Crystal & Symmetry & Method & S NQCC (absolute value) [MHz] & max. NQR freq. (S) [MHz] & Main component V$_{zz}$ of the EFG tensor at F [×10²¹ V/m²] & EFG asymmetry (F) \\
\hline
monoclinic BaSF & C2/m & r2SCAN & 46.3 & 23.2 & -0.53 & 0.63 \\